When the transition state of the gas-phase oxidative addition Ni(PF3)3 + CH3CH2I → Ni(C2H5)I(PF3)3 (singlet path) is calculated with ωB97X-D3(BJ), the magnitude of the imaginary vibrational frequency is 379 cm^-1 and the net charge of the first reactant fragment from Hirshfeld population analysis is -0.11 e.

We ran HSE06 on r2SCAN+rVV10 geometries on zinc blende Al0.75Sc0.25N with Be on 2.08% of the cation sites and O on 2.08% of the anion sites (stress-free, one quasi-random Al35Sc12BeN47O cell) (remark: not checked against measurements) and found that its valence band offset relative to the wurtzite phase (anion-aligned) is -0.12 eV and its conduction-band offset relative to the wurtzite phase, aligned at the anions is -0.84 eV.

We ran rev-vdW-DF2 on the band of the Hf-O stretch of OH bonded to Hf and Zr (mixed with the skeletal bend at Zr bonded to three Cl and two O; one mode per cell) at the reacting site after the step Hf-O-H* + ZrCl4 → Hf-O-ZrCl3* + HCl (earlier: HfCl4 binds at O-H and loses Cl as HCl, then H2O replaces the grafted group's Cl with OH, releasing HCl (three times)) on Q³ α-cristobalite SiO2(101) surface (4.9 SiOH nm⁻²) (1.6 nm² supercell) (remark: the product may have lower forms) and found that its average length of the stretching bonds is 2.078 Å.

When La_Hf–H_i in hafnium orthosilicate (HfSiO4) [I4_1/amd] (most stable configuration of each charge state) is calculated with DD-r2SCAN (remark: not checked against measurements), the relaxation volume in charge state 0 is 19.2 Å3, the rate of change of formation energy with (001) in-plane biaxial tensile strain at charge 0 is -440 meV/%, the dE_f/dε for uniaxial stress ∥ [100] (ε > 0 in tension, q = 0, min. over orientations) is -244 meV/% and the strain derivative of the defect formation energy for uniaxial stress along [100] (tensile strain positive), charge state 0, maximum over defect orientations is -173 meV/%.

We ran r2SCAN+rVV10 on the etch step (*Ge)2GeF2 + H2O(g) → (*Ge)GeF2(OH) + *GeH (H2O breaking the Ge-Ge back bond; once the site has reacted with 1 F2) on F-covered Ge(111) with one adatom bound to each topmost Ge (1.25 nm² supercell) (remark: an adsorbed atom starts beneath the surface) and found that its Ge-O distance at the transition state (a bond that the reaction forms) is 1.84 Å, its Ge-H distance at the transition state (a bond that the reaction forms) is 1.69 Å, its oxygen–hydrogen separation in the transition state for the bond that breaks is 1.32 Å, its TS bond distance of the Ge–Ge bond cleaved in the reaction is 3.84 Å and its lower limit of the transition-state imaginary vibrational frequency is 682 cm^-1.

When Ta((CH3)3CN) adsorbed on Al-terminated Al3Ta(110) precovered with 17.2 Al per nm² (1.4 nm² surface supercell) is calculated with rev-vdW-DF2 (remark: the surface itself rearranges; the layer rearranges into a higher form than its reference, and a lower one may exist; an adsorbed state may be short-lived), the shortest Ta-Al distance (adsorbate Ta, surface Al) is 2.59 Å, the shortest N-Al distance (adsorbate N, surface Al) is 1.94 Å, the intramolecular C–C bond length of the adsorbed species is 1.53 Å, the d_Ta–C of the adsorbed species is 2.79 Å, the d_Ta–N of the adsorbed species is 2.15 Å and the d_C–N of the adsorbed species is 1.50 Å.

When Li and P co-doped wurtzite GaN (8.33% and 8.33% of cation sites, respectively) (σ = 0, Ga40Li4P4N48 SQS (one configuration), lowest path found for P reversal of 48 f.u., no constraint on the path) is calculated with r2SCAN+rVV10 (remark: not checked against measurements), the energy barrier to polarisation reversal, ΔEb is 77.6 meV per formula unit.

We ran LAK on r2SCAN geometries on an In atom (neighbours O at 2.10, 2.11, 2.15, 2.27 and 2.41 Å; H at 1.90 Å; nearest metal In at 3.17 Å; 1.9 Å from the defect) at an O vacancy holding one H (charge -1; as H on metal; the missing O was bonded to 2 In and 2 Zn; nearest metals In at 2.2 Å, In at 2.3 Å, Zn at 2.4 Å, Ga at 2.9 Å and Zn at 3.0 Å) in amorphous mixed oxide of indium, gallium and zinc in the atomic proportions 2:1:3 (remark: such values missed their lab check, which had only other elements; a learned potential made the glass; it may ionize in a larger cell; metals trap two of the electrons, and in HSE06 such forms are almost never as stable as charge +1; the sign means little, as η is near 1) and found that its indium-115 quadrupolar coupling C_Q is -151 MHz and its asymmetry parameter η of the electric field gradient tensor is 0.91.

We ran ωB97M-V/C-PCM//B3LYP-D4 on the HF-induced splitting of the Si–N bond in a water-solvated silicon nitride cluster (Si(OH)3-NH2) (1 extra explicit H2O, 1 M etchant, associative mechanism) (remark: this method missed its lab check; the change with temperature is unreliable; another of the molecules may react from a side branch more easily; ωB97M-V's Si-N barriers are far below those from measured etch rates) and found that its log10 of the Eyring rate constant per bond (s⁻¹) at 80 °C and 1 M etchant is 6.5.

We ran optB88-vdW//rev-vdW-DF2 on Si2H6* + Cl* → SiH3SiH2* + HCl* on NiSi(010) (axes b < a < c) with mixed Ni/Si termination (remark: the same calculation in rev-vdW-DF2 missed its lab check; an adsorbate has partly split; the barrier may be far too high, as the path may not begin at the reactant's lowest pose) and found that its barrier height from the separately adsorbed reactants is 1.32 eV.

We ran ωB97M-V/C-PCM//B3LYP-D4 on the oxidative attack of H2O2 on the Ga–N bond of the Ga(OH)2(H2O)–NH2 cluster model of GaN in water (3 additional explicit water molecules, 1 M etchant, stepwise oxidation) (remark: this method missed its lab check; includes the metal's uptake of water; the metal may hold too few waters) and found that its first transition-state Gibbs energy referenced to infinitely separated reactants (gallium–oxygen bond formation and 2 hydrogen transfers, 25 °C) is 48.4 kJ mol⁻¹.

When a neutral Ga atom on Si's site in Si(001)-2x1:Br (surface cell area 2.36 nm²) is calculated with HSE06-D3(BJ)//r2SCAN+rVV10 (remark: r2SCAN+rVV10 missed its lab check; its electronic state is in doubt), the segregation energy from the ninth to the top atomic layer, negative if favourable is -0.24 eV, the E_seg, 9th → 2nd layer (negative if favorable) is -0.01 eV, the third-layer segregation energy between the dimer rows, referenced to the ninth layer, negative if favourable is -0.13 eV, the ΔE_seg (L9 → L3, sub-dimer-row site), <0 favourable is 0.15 eV, the layer-9-to-layer-4 segregation energy, inter-row position, negative values favour segregation is -0.09 eV and the layer-9-to-layer-4 segregation energy, beneath-dimer-row position, negative values favour segregation is 0.09 eV.

We ran DFT-r2SCAN on an In atom (bonded to 6 O at 2.07 to 2.42 Å) in amorphous InGaO_x (In/Ga = 2/1) (no defects, quench #5) (remark: such values missed their lab check, which had only other elements; a learned potential made the glass) and found that its indium-115 quadrupolar coupling C_Q is 170 MHz and its asymmetry parameter η of the electric field gradient tensor is 0.26.

We ran r2SCAN+rVV10//rev-vdW-DF2 on the reaction HfH(cyclo[CCHCHCHCH])Cp(NH)* → Hf(cyclo[CCHCHCHCH])Cp(NH)* + H* on Hf/N-terminated HfN(100) (remark: the same calculation in rev-vdW-DF2 missed its lab check) and found that its ETS − EIS, with the adsorbed reactant as initial state is 0.72 eV.

When Ta on Sc's site in cubic Sc2O3 [Ia-3] (on the 24d site with 6 O neighbours at a mean 2.12 Å) is calculated with DD-RSH-CAM, the shortest Ta–O separation, defect charge +2 is 1.96 Å, the magnitude of the Ta displacement from its lattice site for defect charge +2 is 0.03 Å, the shortest Ta–O separation, defect charge +1 is 1.99 Å, the magnitude of the Ta displacement from its lattice site for defect charge +1 is 0.03 Å, the shortest Ta–O separation, defect charge 0 is 1.97 Å and the magnitude of the Ta displacement from its lattice site for defect charge 0 is 0.40 Å.

When an antiparallel bilayer of MgCl2 on SnS2 with its upper layer shifted 7/12 of the cell's long diagonal from AbC CbA stacking (ABC notation read from the bottom, anion planes capitalized, common strained lattice, AbC AcB reached at 1/3) is calculated with r2SCAN+rVV10 (remark: not checked against measurements), the energy measured from that of the AbC AcB stacking sequence is 6.64 meV per unit cell, the distance from the top atomic plane of the lower layer to the bottom atomic plane of the upper layer is 3.204 Å and the electrostatic potential step Δφ across the slab (vacuum above minus below) is 85.3 mV.

We ran PBEsol on HSE06 geometries on Ca_Y–Ge_Y in cubic yttria (charge +2, spin 1, on the Y site with 6 O at a mean 2.28 Å and the Y site with 6 O at a mean 2.28 Å, about C1 symmetry, nucleus: O with 1 Ge at 1.78 Å, 2 Y at 2.46 to 2.64 Å and 1 Ca at 2.68 Å, 3.08 Å from the atom with the most spin) and found that its ¹⁷O isotropic hyperfine coupling constant is -2.40 MHz, its axial component of the ¹⁷O hyperfine tensor, (A∥ − A_iso)/2 is -6.63 MHz, its quadrupolar coupling constant χ of oxygen-17 is -5.48 MHz and its net spin within the atom's Voronoi cell is 0.110 electrons.

We ran harmonic transition-state theory on rev-vdW-DF2 on the reaction Mo((CH3)3CN)2(N(CH3)2)2* → Mo((CH3)3CN)2(N(CH3)2)* + N(CH3)2* on Si-terminated Mo5Si3(110) (remark: this method missed its lab check on barriers; the barrier may be far too high, as the top wasn't joined to the reactant; no saddle, as the path falls straight to the products) and found that its log10 k_fwd (s⁻¹) at 200 °C is 8.2, its log10 k_fwd (s⁻¹) at 300 °C is 8.9, its log10 k_fwd (s⁻¹) at 400 °C is 9.3, its log10 of the backward rate constant in site⁻¹ s⁻¹ at 300 °C and unit coverages is -2.6 and its log₁₀ of the surface reaction probability per collision from the gas phase at 300 °C is 0.0.

We ran HSE06 on r2SCAN geometries on an In atom (neighbours O at 2.05, 2.06, 2.10, 2.18 and 2.27 Å; nearest metal Ga at 3.25 Å; 2.58 Å from the defect) at interstitial H (charge +1; as a hydroxyl; nearest metals Ga at 2.4 Å, In at 2.6 Å, Ga at 3.1 Å, Ga at 3.2 Å and In at 3.2 Å) in amorphous InGaO_x (In/Ga = 1/2) (remark: such values missed their lab check, which had only other elements; a learned potential made the glass; includes a lasting rearrangement of the glass) and found that its indium-115 quadrupolar coupling C_Q is 229 MHz and its asymmetry parameter η of the electric field gradient tensor is 0.41.

When Si_Al–Zr_Al in wurtzite aluminum nitride [P6_3mc] (charge 0, spin 1, about C1 symmetry, nucleus: Zr with 5 N at 2.12 to 2.67 Å, part of the defect and with the most spin) is calculated with PBEsol on HSE06 geometries, the net spin within the atom's Voronoi cell is 0.945 electrons.

We ran HSE06-D3(BJ)//r2SCAN+rVV10 on the ligand transfer F* + SiCl(CH3)3 → Cl* + SiF(CH3)3, which hands Cl to a top Ga atom (originally bonded to 5 F) on GaF3(01-12) at its fivefold site (surface unit cell of 2.01 nm²) (remark: not checked against measurements; the ligand ends on another atom) and found that its energy change from the most tightly bound state found to the separated products is 1.45 eV.

We ran r2SCAN ΔSCF on r2SCAN+rVV10 geometries on a C atom (in C2H8N, which has no bond to the surface; bonded to 3 H and N; one of 2 alike) of reacted HNMe2 (turned into C2H8N (with H from the slab, with no bond to the surface)) on (001)-oriented anatase TiO2 after surface hydroxylation (4.7 × 10¹⁴ terminal OH groups/cm²) (at a coverage of 0.78/nm²) (remark: not checked against measurements; the real surface's full reconstruction is left out; other products may be lower) and found that its ΔEB(C 1s) vs. C bonded to 3 H and N in gas-phase HNMe2 is 1.06 eV, its initial-state part of the C 1s shift (relative to C bonded to 3 H and N in gaseous HNMe2) is 2.13 eV and its final-state (screening) part of the C 1s shift (relative to C bonded to 3 H and N in gaseous HNMe2) is -1.07 eV.

When a bilayer of α-In2Se3-type Al2Te3 (fourfold side down) in AbBcA BaAcB stacking (stacking listed bottom to top, anions in uppercase) is calculated with rev-vdW-DF2 (remark: not checked against measurements; rough, as the gap is nearly or fully closed), the electrostatic potential step Δφ across the slab (vacuum above minus below) is -2093.7 mV, the wavenumber of the rigid-layer shear mode is 11.9 cm^-1 and the ω_LBM (rigid layers) is 21.2 cm^-1.

When the •Si≡Si3 defect near the HfSiO4/Si(001) interface (0.6 Å into the Si from interface 1, the upper (001) face of Si against HfSiO4, total charge 0, reaction: Si-H + HCl → Si-Cl + H2) is calculated with RPBE (remark: one path at one site in one model; not checked against measurements), the reactant-state energy measured from the neutral passivated site and a gas-phase HCl molecule at infinite separation is 1.65 eV, the transition state (TS) energy with the non-interacting neutral passivated defect and HCl gas molecule as the reference is 1.97 eV, the relative energy of the final state (zero = neutral passivated site alone + HCl gas) is 0.81 eV and the reaction energy for infinitely separated reactants and products is 0.36 eV.

We ran B2GP-PLYP-D3(BJ)//ωB97X-D3(BJ) on the reaction Cr(C6H6)(CO)2(g) → Cr(CO)2(g) + C6H6(g) (remark: not checked against measurements; a ground state's spin is unsure; spin-contaminated) and found that its D_0 is 2.28 eV.

When the band of the rock of CH3 bonded to C (mixed with the twist of CH2 bonded to C and S; rock of CH2 bonded to C and S; one mode per cell) at the reacting site after the step OH* + EtSH → SEt* + H2O on hydroxylated (-111) surface of monoclinic HfO2 with 2.3 terminal OH/nm² and 2.3 bridging OH/nm² (1.3 nm² supercell) is calculated with r2SCAN+rVV10 (remark: not checked against measurements; the product may have lower forms), the IR band intensity per simulation cell (electric field along the surface normal) is 0.4 km/mol.

We ran DFT-r2SCAN on Ni impurity in Al1 Sc1 [Pm-3m] (element-rich limits at μi = μi(pure element) or where a vacancy formation energy reaches zero, other compounds neglected) (remark: this method missed its lab check; this route is in doubt) and found that its Q (V_Al mechanism, equilibrium, Sc-rich, from the most stable site) is 2.75 eV and its equilibrium activation energy for diffusion by the Al vacancy mechanism, relative to its most stable site (Al-rich limit) is 4.52 eV.

We ran DFT-r2SCAN on Ag on the Al site at the Σ3 (111)[1-10] symmetric tilt grain boundary of CsCl-type RuAl (with 1.62 solute atoms per square nanometre) and found that its shortest Ag–Ru interatomic distance is 2.73 Å, its shortest Ag–Al interatomic distance is 3.12 Å, its Bader partial charge on the Ag solute is -0.11 e and its solute-induced expansion normal to the boundary (relative to the clean boundary) is 0.04 Å.

We ran DFT-r2SCAN on F_i–O_i in diamond cubic silicon [Fd-3m] (total magnetization (μB): 1 for q = 0, 0 for q = -1, metastable minimum for q = 0) (remark: one charge is never the lowest (negative U); from an extrapolated curve; such values missed their lab check) and found that its energy released on relaxing charge state 0 from the equilibrium geometry of charge state -1 to its own is 0.17 eV and its Huang–Rhys factor in charge state 0, starting from the geometry of charge state -1 is 7.2.

We ran ωB97M-V/C-PCM//B3LYP-D4 on the transformation of H2O2 plus SiF2(OH)2 into H2O plus SiF2(OH)(OOH) under aqueous conditions (1 molar in pure water, molecules treated as undissociated, explicit solvent omitted) (remark: checked against only a few measurements) and found that its change in Gibbs energy on reaction at 25 °C is 34.5 kJ mol⁻¹.

We ran RPBE on r2SCAN geometries on Au migration by the interstitial mechanism in ZrSi2 [Cmcm] (axes c < a < b) (remark: not checked against measurements) and found that its Em along [100] is 1.44 eV, its migration energy in the (010) plane is 1.60 eV, its Em (3D), upper bound is 3.56 eV and its solution energy at the highest saddle point, relative to bulk Au is 3.42 eV.

When nitrogen substituting for oxygen in amorphous indium gallium oxide with In:Ga = 1:5 (EF at the conduction band edge, referenced to half the total energies of N2 and O2) is calculated with DD-PBE0 (remark: a learned potential made the glass; not checked against measurements, and a related check on crystals missed; a single hole may be bound too weakly), the standard deviation of the formation energy over sites, charge state 0 is 0.22 eV.